Computed values

When RaPt2O4 (Pnma) (temperature: 300) is calculated with r²SCAN, the largest principal value of the r2SCAN BTE lattice thermal conductivity tensor at 300 K is 20.18 W m⁻¹ K⁻¹, the mean κ_lat at 300 K with no phonon–isotope scattering (r2SCAN phonon BTE) is 10.55 W m⁻¹ K⁻¹, the four-phonon scattering fraction for heat-carrying modes at 300 K from the Boltzmann transport equation with r2SCAN is 4 % and the MFP below which phonons contribute 50% of κ_lat at 300 K (r²SCAN, BTE) is 24.7 nm.